Q: What does r²SCAN give for the (110) surface of C (space group Fd-3m) (3.8 Å film, hydrogen-capped)?
A: The E_vac − E_CBM is 0.70 eV.